Compound & Symmetry & Method & Result \\
\hline
Mn3P2 & Pnma & DFT (r2SCAN) & DOS at E$_{F}$ 0.38 per eV per atom \\
Fe$_{8}$GaO$_{16}$Zn$_{3}$ & Pm, #6 & hybrid DFT (HSE06) & theoretical bandgap 0.52 eV \\
BiScTaO6 & P42nm & hybrid DFT (HSE06) & theoretical bandgap 0.00 eV \\
Ba$_{3}$Bi$_{2}$Mg$_{2}$Sb$_{2}$ & C2/m, #12 & r²SCAN+rVV10 & 5s-projected electron count per Sb site in the occupied bands 1.8; DOS-weighted average of E − E$_{F}$ over occupied Sb 5s states -8.87 eV; 5p-projected electron count per Sb site in the occupied bands 4.4; DOS-weighted average of E − E$_{F}$ over occupied Sb 5p states -2.01 eV \\
Co$_{3}$Y$_{4}$Zn & Pmm2, #25 & DFT (r2SCAN) & 4d-projected electron count per Y site in the occupied bands 2.2; DOS-weighted average of E − E$_{F}$ over occupied Y 4d states -1.71 eV; 3d-projected electron count per Co site in the occupied bands 7.9; DOS-weighted average of E − E$_{F}$ over occupied Co 3d states -2.14 eV; 3d-projected electron count per Zn site in the occupied bands 9.9; DOS-weighted average of E − E$_{F}$ over occupied Zn 3d states -7.37 eV \\
As$_{3}$Sc$_{2}$Y & Immm, #71 & DFT (r2SCAN) & CIELAB lightness 70; CIE a* 0.00; yellowness (b*) 1; CIE 1976 a,b chroma 1 \\
Cu$_{4}$Sn$_{12}$Sr & Im$\bar{3}$, #204 & DFT (r2SCAN) & ε$_{2}$ at 0.5 eV excluding the intraband (Drude) term 97; ε$_{2}$ at 0.75 eV excluding the intraband (Drude) term 86; ε$_{2}$ at 1 eV excluding the intraband (Drude) term 72; ε$_{2}$ at 1.25 eV excluding the intraband (Drude) term 64; ε$_{2}$ at 1.5 eV excluding the intraband (Drude) term 53; ε$_{2}$ at 2 eV excluding the intraband (Drude) term 25 \\
MgRb$_{2}$S$_{4}$Sn & I$\bar{4}$, #82 & r²SCAN+rVV10 & occupied S 3p band centre relative to the VBM -1.21 eV \\